Simulation summary

With HSE06, we obtain for U2Zr (P6/mmm) a calculated band gap of 0.00 eV.
Calculations on Hf2Mg2C (R-3m) (on the lattice of Hf2In2C) with HSE06 yield a density of states within about 0.2 eV of the Fermi level of 0.343 states/eV per atom.
With PET-OMat-S (machine-learned potential), we obtain for InV4NiSe8 (F-43m) (remark: without LO-TO splitting) a highest zone-center phonon of 293 cm⁻¹.
Calculations on Ba2GaSe4 (P2_1/c) with PET-OMat-S (machine-learned potential) yield a formation energy of -1.43 eV per atom.